Computed values

r2SCAN+rVV10 predicts that an initially pristine (10-10) surface of β-Si3N4 in which 3.0 nitrogen atoms per nm² have each been exchanged for 3 F (1.32 nm² slab cell) (remark: a rebuilt layer, which a real surface needn't reach) has a highest occupied energy level in the top half of the slab with respect to vacuum of -6.97 eV and a LUMO energy of the top half of the slab with respect to the vacuum level of -2.73 eV.

HSE06//r2SCAN+rVV10 predicts that initially bare monoclinic HfO2(-111), after adsorbing 5.3 HCl per nm² (1.31 nm² cell) (remark: a rebuilt layer, which a real surface needn't reach) has a highest occupied energy level in the top half of the slab with respect to vacuum of -8.20 eV and a LUMO energy of the top half of the slab with respect to the vacuum level of -2.76 eV.

HSE06//r2SCAN+rVV10 gives HCl-covered hydroxylated anatase TiO2(001) (terminal OH density 4.7 nm⁻², HCl coverage 4.7 nm⁻²) (1.28 nm² slab cell) a highest occupied energy level in the top half of the slab with respect to vacuum of -8.85 eV and a LUMO energy of the top half of the slab with respect to the vacuum level of -5.39 eV.

r2SCAN+rVV10 gives HCl-adsorbed rutile SnO2(110) (surface density 3.1 HCl nm⁻², no preadsorbed species) (1.29 nm² slab cell) (remark: sensitive to the slab's thickness) a highest occupied energy level in the top half of the slab with respect to vacuum of -7.95 eV and a LUMO energy of the top half of the slab with respect to the vacuum level of -5.69 eV.

r2SCAN+rVV10 gives H-adsorbed InP(110) (θ = 4.1 H/nm², initially adsorbate-free surface) (1.47 nm² slab cell) (remark: this method missed its lab check on level shifts) a highest occupied energy level in the top half of the slab with respect to vacuum of -5.30 eV and a LUMO energy of the top half of the slab with respect to the vacuum level of -3.72 eV.

HSE06//r2SCAN+rVV10 gives OH-terminated a-Al2O3 with 3.6 HCl/nm² adsorbed (rearranged structure) (1.11 nm² slab cell) (remark: a rebuilt layer, which a real surface needn't reach; one patch of a glass that a learned potential made) a highest occupied energy level in the top half of the slab with respect to vacuum of -8.69 eV and a LUMO energy of the top half of the slab with respect to the vacuum level of -2.47 eV.

r2SCAN+rVV10 predicts that 4H-SiC(0001), with one H on each top Si atom, after adsorbing 1.0 O per nm² (0.98 nm² cell) (remark: on the hexagonally stacked one of this polytype's two terraces; this method missed its lab check on level shifts) has a highest occupied energy level in the top half of the slab with respect to vacuum of -6.28 eV and a LUMO energy of the top half of the slab with respect to the vacuum level of -3.20 eV.

r2SCAN+rVV10 predicts that initially bare Si0.5Ge0.5(100), with buckled dimers (p(2×2)), after adsorbing 6.5 F per nm² (1.23 nm² cell) (remark: a rebuilt layer, which a real surface needn't reach; one random arrangement of the alloy; this method missed its lab check on level shifts) has a highest occupied energy level in the top half of the slab with respect to vacuum of -5.95 eV and a LUMO energy of the top half of the slab with respect to the vacuum level of -5.20 eV.

r2SCAN+rVV10 predicts that initially bare AlN(10-10), after adsorbing 6.5 F per nm² (0.93 nm² cell) (remark: a rebuilt layer, which a real surface needn't reach) has a highest occupied energy level in the top half of the slab with respect to vacuum of -6.23 eV and a LUMO energy of the top half of the slab with respect to the vacuum level of -3.81 eV.

r2SCAN+rVV10 predicts that H-passivated Si(110) (one H per top Si atom) in which 0.8 H/nm² have been swapped for Br (1.25 nm² slab cell) (remark: this method missed its lab check on level shifts) has a highest occupied energy level in the top half of the slab with respect to vacuum of -5.00 eV and a LUMO energy of the top half of the slab with respect to the vacuum level of -3.76 eV.

HSE06//r2SCAN+rVV10 predicts that HF-adsorbed fluorinated w-ZnO(10-10) (rearranged, with surface F, 4.5 HF/nm²) (1.34 nm² slab cell) (remark: a rebuilt layer, which a real surface needn't reach) has a highest occupied energy level in the top half of the slab with respect to vacuum of -8.12 eV and a LUMO energy of the top half of the slab with respect to the vacuum level of -4.74 eV.

HSE06//r2SCAN+rVV10 predicts that F-terminated MgO(111) (initial bridging fluorine coverage 13.1 nm⁻²) with 6.6 O per nm² exchanged for 2 F each (0.92 nm² slab cell) (remark: a rebuilt layer, which a real surface needn't reach) has a highest occupied energy level in the top half of the slab with respect to vacuum of -9.48 eV and a LUMO energy of the top half of the slab with respect to the vacuum level of -2.61 eV.